At the DFT-PBE level, cubic perovskite BaTiO₃ (started as Pmmm) shows a bulk modulus of 163 GPa. As measured, it has a bulk modulus of 200 GPa (cubic perovskite).

At the PBE+D3(BJ) level, Se (space group P3₁21) shows a bulk modulus of 28 GPa. As measured, it has a bulk modulus of 7.9 GPa (298 K, isothermal, crystalline).

According to PET-OMat-S (machine-learned potential), Ga₅InP₆ (space group P3m1) has a bulk modulus of 72 GPa.

At the MACE-MPA-0 (machine-learned potential) level, Sc3Y2N5 (space group C2/m) shows a bulk modulus of 190 GPa.

At the SevenNet-0 (machine-learned potential) level, In₂GaAlO₆ (space group R3) shows a bulk modulus of 156 GPa.

At the DFT-PBEsol level, W (space group Im-3m) shows a bulk modulus of 327 GPa. Experimentally, W (Im-3m) has a bulk modulus of 323.2 GPa (300 K).

According to PET-OMAD-S (machine-learned potential), Ga₃NPAs (space group P3m1) has a bulk modulus of 89 GPa.

According to DFT-PBEsol, MgSeO₄ (space group Cmcm) has a bulk modulus of 63 GPa.

According to SevenNet-0 (machine-learned potential), Cd₄SSe₂Te (space group P3m1) has a bulk modulus of 42 GPa.

At the SevenNet-0 (machine-learned potential) level, La4O4SSe (space group P2/m) shows a bulk modulus of 88 GPa.

At the MACE-MPA-0 (machine-learned potential) level, GaAlSe₃ (space group R3c) shows a bulk modulus of 63 GPa.

At the PET-OMat-S (machine-learned potential) level, SC16 AlAs shows a bulk modulus of 64 GPa. As measured, AlAs (zincblende, F-43m) has a bulk modulus of 77.9 GPa.

According to r2SCAN+D4, B3 MgO has a bulk modulus of 131 GPa. When MgO (Fm-3m) is measured, the bulk modulus is 162.8 GPa (single crystal, adiabatic, ultrasonic).

At the rigid-ion Morse (force field) level, BaSrZrSnO₆ (space group P4₂/mmc) shows a bulk modulus of 167 GPa.

According to PET-OMAD-S+D3(BJ) (machine-learned potential), Ga₅Al₃Se₈ (space group P3m1) has a bulk modulus of 39 GPa.

According to SevenNet-l3i5 (machine-learned potential), Mg₂HgZnO₄ (space group P4mm) has a bulk modulus of 111 GPa.